First-principles data

[GGA-PBEsol] Sc3Al2N5 (C2/m): V/N = 10.1 Å³/atom